Simulation summary

compound, space group, case, functional, remark, result
amorphous In-Ga oxide (In:Ga = 2:1), -, "O atom (neighbours In at 2.07 Å (which has 5 O), In at 2.07 Å (5 O), In at 2.09 Å (6 O)), defect-free, quenched sample 6, 1 eV broadening, energy scale calibrated to ZnO's measured peak", LAK with a full core hole on r2SCAN geometries, not checked against measurements; a learned potential made the glass, peak absorption cross section at the oxygen K edge (1st peak out of 4) 0.97 Mb; O K-edge absorption cross section at the 2nd of 4 peaks 0.82 Mb; O K-edge absorption cross section at the 3rd of 4 peaks 0.40 Mb; O K-edge XAS peak cross-section (peak 4 of 4) 0.40 Mb
gallium antimonide, "F-43m, cubic", "knocked-on antimony atom, E_PKA = 15.7 eV, one run, T = 0 K, 144 atoms, CN = 4 (Ga), initial velocity along [0.17 -1 0.01], 48° off the PKA→bonded neighbor vector, impact parameter b = 1.8 Å to Ga 4.8 Å ahead", r2SCAN molecular dynamics, -, potential energy increase ΔU with respect to the ideal lattice after 862.52 fs 6.34 eV; potential energy increase ΔU with respect to the ideal lattice after 1289.81 fs 5.03 eV
adsorbate-free Ru(0001), -, "one impact of a neutral 5 eV Cl atom, normal incidence, impact parameters 0.77 Å to top-layer Ru and 1.30 Å to Ru at depth 2.0 Å, slab at 0 K, depth measured from the topmost host atom, positive inward", r2SCAN molecular dynamics, "one trajectory, not a mean", distance of the incident particle from the nearest target atom 61 fs into the simulation 2.35 Å; distance of the incident particle from the nearest target atom 73.5 fs into the simulation 2.69 Å; distance of the incident particle from the nearest target atom 131.1 fs into the simulation 3.09 Å; distance of the incident particle from the nearest target atom 190.3 fs into the simulation 2.69 Å; distance of the incident particle from the nearest target atom 238.2 fs into the simulation 2.16 Å; distance of the incident particle from the nearest target atom 369 fs into the simulation 2.10 Å
perovskite SrZrO3 supercell of 8 formula units with 1 Zr replaced by Sr and 1 O removed, -, "lowest-energy configuration found, zero stress, space group P1, pseudocubic axes a ≤ b ≤ c, single-domain response at 0 K and constant strain", PBEsol, "not checked against measurements; the cell is polar, so this may be a frozen ferroelectric's response", "ΔD/(ε0 ΔE) along b between E = ±1 MV/cm 36.8; polarisation response to a 1 MV/cm field along b, in the less polarisable sense 3.15 μC/cm2; dielectric energy density at 1 MV/cm applied in the less easily polarised sense of the b axis 1.56 J/cm³; b-axis polarisation at 1 MV/cm relative to zero field (softer sense) 3.19 μC/cm2; b-axis energy storage density (ESD) at 1 MV/cm in the softer sense 1.60 J/cm³"
α-quartz silica, -, "complex of silicon-site arsenic and silicon-site gallium (As_{Si}–Ga_{Si}), most stable configuration of each charge state", HSE06, not checked against measurements, "formation energy relative to the unstrained crystal at -1.5% hydrostatic volume strain, defect charge 0 13 meV; formation energy relative to the unstrained crystal at +1.5% hydrostatic volume strain, defect charge 0 -9 meV; change in defect formation energy at -2% biaxial strain in the (001) plane for charge state 0 26 meV; change in defect formation energy at +2% biaxial strain in the (001) plane for charge state 0 -15 meV; change in defect formation energy at -1% strain under uniaxial stress along [100] for charge state 0, most favorable orientation -15 meV; change in defect formation energy at +1% strain under uniaxial stress along [100] for charge state 0, most favorable orientation -21 meV"
diamond cubic silicon, "Fd-3m, cubic", "complex of a substitutional sulfur dopant and a substitutional selenium dopant (S_{Si}–Se_{Si}), charge +1, spin 1/2, about C3v symmetry, nucleus: Si with 4 Si at 2.35 to 2.36 Å, 4.62 Å from the atom with the most spin, mean of 3 alike", HSE06, probably depends on the cell's size; sensitive to the k-mesh; the isotropic part lacks core polarization, ²⁹Si principal hyperfine coupling constant (smallest in magnitude) -12.8 MHz; intermediate-magnitude principal value of the ²⁹Si hyperfine tensor -13.0 MHz; ²⁹Si principal hyperfine coupling constant of largest magnitude -14.1 MHz
Cl replacing Sc at the metastable variant of the coincidence interface between Al3Sc(111) and wurtzite AlN(000-1) with N termination, -, "one solute atom per 1.16 nm², with AlN strained 3.2% and 3.2% to fit a 4:13 surface-cell match at 13.9° rotation", RPBE, "not checked against measurements; an idealized interface, with no sites tried inside the AlN; the clean interface may be only metastable; the solute relaxes over 1 Å off that site", min E_seg vs. substitutional solute in bulk Al3Sc (E_seg < 0: segregation favored) -3.08 eV
Ta solute at the Σ9(221)[1-10] STGB in fcc Ir, -, 1 solute atom per 0.89 nm², r²SCAN, this method missed its lab check, "minimum segregation energy over all sites, relative to a substitutional site in bulk Ir (negative if bound) -0.27 eV"
amorphous oxide of In and Zn in the atomic ratio 1:2, -, "Zn atom (bonded to 4 O; 2.74 Å from the defect) at an O vacancy holding one H (charge -1; as H on metal; the missing O was bonded to 2 In and 2 Zn; nearest metals Zn at 1.9 Å, In at 2.1 Å, In at 2.3 Å, Zn at 2.7 Å and Zn at 3.2 Å)", LAK on r2SCAN geometries, "such values missed their lab check; a learned potential made the glass; it may ionize in a larger cell; metals trap two of the electrons, and in HSE06 such forms are almost never as stable as charge +1", zinc-67 quadrupolar coupling C_Q 23.6 MHz
bare W(110) slab, -, "C atom (bonded to 3 H and C) of intact adsorbed EtI, adsorption density 0.88 nm⁻²", PBEsol ΔSCF on r2SCAN+rVV10 geometries, "its lab check passed, but had no case like this; at best metastable, as a reacted form is lower", "C 1s binding energy (referenced to the Fermi level, calibrated to one measured line) 284.86 eV"
aqueous oxidation of the Si-Si bond of Si(OH)3-SiH2BH3⁻ (a cluster model of boron-doped silicon) by peracetic acid, -, "3 additional explicit water molecules, 1 M etchant, stepwise oxidation", r2SCAN-D4/SMD//B3LYP-D4, this method missed its lab check; the change with temperature is unreliable, base-10 logarithm of the per-bond Eyring rate in s⁻¹ at 80 °C and an etchant concentration of 1 mol L⁻¹ -0.6
monoclinic hafnium oxide, -, "complex of hafnium-site strontium and the copper interstitial (Sr_{Hf}–Cu_{i}), charge 0, spin 1/2, about C1 symmetry, nucleus: Hf with 7 O at 2.04 to 2.24 Å and 1 Cu at 2.55 Å, 2.55 Å from the atom with the most spin", DD-PBE0 on HSE06 geometries, hardly checked against measurements for such a metal; the isotropic part lacks core polarization, Hf-177 isotropic HFCC -5.70 MHz; ¹⁷⁷Hf dipolar HFC A_dip (A∥ = A_iso + 2A_dip) -0.29 MHz
monoclinic ZrO2, P21/c, "Mg on Zr's site next to Si on Zr's site, charge -1, spin 1/2, about C1 symmetry", DD-PBE0 on HSE06 geometries, this charge is never the stable one, spin population summed over all Mg atoms 0.00 electrons; spin population summed over all O atoms 1.03 electrons; spin population summed over all Si atoms 0.00 electrons; spin population summed over all Zr atoms -0.03 electrons
Al adatom on Hf(0001), -, -, r2SCAN+rVV10, this method missed its lab check on metal adatoms; the slab's magnetism may be an artefact, energy of adsorption from the free atom (negative for stable adsorption) -3.865 eV
O DB with two Hf back bonds near the amorphous HfO2/monolayer MoS2 interface, -, "1.4 Å into the amorphous HfO2 from interface 2, total charge +1, reaction: O-H + H on an anion → bare O + H2", HSE06+D3(BJ), one path at one site in one model; not checked against measurements, "energy of the initial state relative to the neutral dangling bond alone, H2 in the gas and a hole at the valence edge of monolayer MoS2 -5.63 eV"
nickel disilicide, "Fm-3m, cubic", nickel-site niobium (Nb_{Ni}), PBEsol on r2SCAN geometries, not checked against measurements, "Nb impurity formation energy, referenced to bulk Nb and bulk Ni 2.85 eV"